Calculated properties

Within rVV10+U, Ti4ZnInN2 in P-6m2 is found to have an average DOS within approximately ±0.2 eV of the Fermi level of 0.488 states/eV per atom.